{"formula": "monoclinic HfO2(010) between W(110) electrodes with 5.6 more O per nm²", "case": "O atom (bonded to 1 Hf at 2.11 Å and 3 W at 2.12 to 2.18 Å; 2.8 Å from the defect's centre; 1.2 Å outside the electrode's outer plane) at a W vacancy (in the electrode's outer plane) in a stack", "xc": "PBEsol ΔSCF on r²SCAN geometries", "remark": "atoms' shifts narrowly missed their lab check; one small model of the interface; the shift's zero is unsure by a few tenths of an eV", "O 1s binding energy minus its mean over atoms 3 to 5.5 Å from the metal in monoclinic HfO2(010) without the defect [eV]": 0.86, "initial-state binding-energy shift ΔE_init of O 1s w.r.t. the site average in pristine m-HfO2(010) at a distance of 3 to 5.5 Å from the metal [eV]": 1.51, "screening part of the O 1s XPS chemical shift, measured from the mean line position 3–5.5 Å away from the metal in (010)-oriented monoclinic HfO2 with the defect absent [eV]": -0.65}
{"formula": "amorphous mixed oxide of indium, gallium and zinc in the atomic proportions 2:1:2", "case": "O atom (of a hydroxyl; neighbours Zn at 2.04 Å (which has 4 O), In at 2.23 Å (5 O), In at 2.41 Å (4 O); H at 0.984 Å; 0.98 Å from the defect) at interstitial H (charge -1; as a hydroxyl; nearest metals Zn at 2.6 Å, In at 2.7 Å, In at 2.7 Å, Zn at 2.9 Å and In at 2.9 Å)", "xc": "HSE06 ΔSCF on r²SCAN geometries", "remark": "a learned potential made the glass; it may ionize in a larger cell; metals trap two of the electrons, and in HSE06 such forms are almost never as stable as charge +1; without the cell's charged background, about 0.2 eV higher per unit of positive charge", "O 1s binding energy relative to the average for oxygen in the defect-free film [eV]": 0.92}
{"formula": "hydroxylated α-Al2O3(0001), with 15.3 bridging OH per nm²", "case": "O atom (in a molecule with no bond to the surface; bonded to H and C; accepting 2 H bonds from O, donating an H bond to O) of intact adsorbed EtOH, coverage 0.73 per nm²", "xc": "r²SCAN ΔSCF on r²SCAN+rVV10 geometries", "remark": "not checked against measurements", "core-level O 1s binding-energy shift (relative to O bonded to H and C in gaseous EtOH) [eV]": -2.01, "initial-state part of the O 1s shift (relative to O bonded to H and C in gaseous EtOH) [eV]": -0.52, "final-state (screening) part of the O 1s shift (relative to O bonded to H and C in gaseous EtOH) [eV]": -1.49}
{"formula": "silylated SiO2 (α-cristobalite, (101) face) with 2.4 –OSi(CH₃)₃ and 2.4 residual OH per nm²", "case": "O atom (in C5H10O2; bonded to C, and to Si of the surface) of reacted tBuCOOH (turned into C6H13O2 (with CH3 from the slab, on Si)), θ = 0.61 nm⁻²", "xc": "r²SCAN ΔSCF on r²SCAN+rVV10 geometries", "remark": "not checked against measurements; one of several forms of this termination; other products may be lower", "core-level O 1s binding-energy shift (relative to O bonded to C in gaseous tBuCOOH) [eV]": -0.85, "initial-state part of the O 1s shift (relative to O bonded to C in gaseous tBuCOOH) [eV]": 0.28, "final-state (screening) part of the O 1s shift (relative to O bonded to C in gaseous tBuCOOH) [eV]": -1.13}
{"formula": "a-InGaZnO4 model prepared by cooling at 3 K/ps", "case": "O atom (neighbours Ga at 1.82 Å (which has 4 O), Ga at 1.87 Å (3 O), In at 2.08 Å (5 O); 2.58 Å from the defect) at an O vacancy holding one H (charge -1; as H on metal; the missing O was bonded to 1 In and 2 Ga; nearest metals Ga at 1.6 Å, In at 1.6 Å, Ga at 2.2 Å, In at 3.1 Å and Ga at 3.6 Å)", "xc": "r²SCAN ΔSCF", "remark": "not checked against measurements; a learned potential made the glass; metals trap two of the electrons, and in HSE06 such forms are almost never as stable as charge +1; without the cell's charged background, about 0.2 eV higher per unit of positive charge", "O 1s binding energy relative to the average for oxygen in the defect-free film [eV]": 0.05}
{"formula": "lanthanum-doped HfO2/SiO2 on (001) silicon", "case": "O atom (bonded to 2 Si at 1.64 to 1.66 Å with an angle of 145°; 1.7 Å from the defect's centre; 0.1 Å into the Si from the Si/SiO2 interface at the channel's upper face) at a Si dangling bond (backed by two Si and one O) (charge 0; spin moment 1 μB; 0.5 Å into the Si from the Si/SiO2 interface at the channel's upper face) in a stack", "xc": "r²SCAN ΔSCF on HSE06 geometries", "remark": "atoms' shifts narrowly missed their lab check; one small model of the interface; the mean of any spin-split line", "change in the same atom's O 1s binding energy on introducing the defect [eV]": -0.10}
{"formula": "monoclinic HfO2(001)/amorphous SiO2 stack", "case": "O atom (bonded to 2 Si at 1.63 Å with an angle of 135°; 4.0 Å from the defect's centre; 4.5 Å into the amorphous SiO2 from the interface) at interstitial H (charge +1; 6.7 Å into the amorphous SiO2 from the interface) in a stack", "xc": "PBEsol ΔSCF on HSE06 geometries", "remark": "atoms' shifts narrowly missed their lab check; one small model of the interface; includes this model's interface dipole", "O 1s core-electron binding energy (CEBE) minus its mean inside the monoclinic HfO2 without the defect [eV]": 2.65, "initial-state contribution to the O 1s core-level shift relative to the average line inside defect-free monoclinic HfO2 [eV]": 1.03, "total minus initial-state O 1s binding-energy shift, both referenced to the average inside monoclinic HfO2 without the defect [eV]": 1.62}
{"formula": "monoclinic HfO2", "sg": "P21/c, #14", "case": "Ag_i, charge +1, atom: O with 3 Hf at 2.12 to 2.19 Å and 1 Ag at 2.13 Å, 2.1 Å from the defect", "xc": "HSE06 ΔSCF on r²SCAN geometries", "remark": "such values missed their lab check", "ΔEB(O 1s) relative to the same site in the perfect lattice [eV]": 0.38, "O 1s core-level binding energy shift relative to the average over O sites in the perfect crystal [eV]": 0.12}
{"formula": "bare monoclinic ZrO2(-111)", "case": "O atom (in C5HF6O2; bonded to C, and to Zr of the surface; one of 2 alike) of reacted hexafluoroacetylacetone (enol) (split into C5HF6O2 (on Zr) and H (on O)), coverage 0.75 per nm²", "xc": "PBEsol ΔSCF on r²SCAN+rVV10 geometries", "remark": "not checked against measurements; other products may be lower", "core-level O 1s binding-energy shift (relative to O bonded to C in gaseous Hhfac) [eV]": -1.50}
{"formula": "amorphous mixed oxide of indium, gallium and zinc in the atomic proportions 1:2:1", "case": "O atom (of a hydroxyl; neighbours Ga at 1.87 Å (which has 4 O), In at 2.21 Å (6 O), Zn at 2.30 Å (5 O); H at 0.977 Å; 0.98 Å from the defect) at interstitial H (charge +1; as a hydroxyl; nearest metals Ga at 2.4 Å, Zn at 2.7 Å, In at 2.7 Å, Ga at 2.8 Å and In at 3.0 Å)", "xc": "r²SCAN ΔSCF", "remark": "a learned potential made the glass; without the cell's charged background, about 0.2 eV higher per unit of positive charge", "O 1s binding energy relative to the average for oxygen in the defect-free film [eV]": 2.34}
{"formula": "amorphous ternary oxide containing indium and gallium in a mole ratio of 3 to 1", "case": "O atom (neighbours Ga at 1.83 Å (which has 4 O), In at 2.10 Å (5 O), In at 2.13 Å (5 O); 3.0 Å from the defect) at an O vacancy holding one H (charge +1; as H on metal; the missing O was bonded to 3 In and 1 Ga; nearest metals Ga at 1.7 Å, In at 2.2 Å, In at 2.5 Å, Ga at 3.3 Å and In at 3.4 Å)", "xc": "HSE06 ΔSCF on r²SCAN geometries", "remark": "not checked against measurements; a learned potential made the glass; without the cell's charged background, about 0.2 eV higher per unit of positive charge", "O 1s binding energy relative to the average for oxygen in the defect-free film [eV]": 0.03}
{"formula": "Al2O3/SiO2 on a (001)-oriented silicon substrate", "case": "O atom (bonded to 3 Al at 1.79 to 1.91 Å; 1.1 Å into the amorphous Al2O3 from the SiO2/Al2O3 interface nearest the channel's lower face) in a stack", "xc": "PBEsol ΔSCF on HSE06 geometries", "remark": "atoms' shifts narrowly missed their lab check; one small model of the interface; includes this model's interface dipole", "O 1s binding energy shift with respect to the average peak position within the amorphous SiO2 on the upper surface of the channel [eV]": -1.14, "initial-state contribution to the O 1s core-level shift relative to the mean line position inside the amorphous SiO2 on the upper face of the channel [eV]": -0.69, "core-hole relaxation part of the O 1s chemical shift with respect to the interior average of the amorphous SiO2 on the channel's upper surface [eV]": -0.45}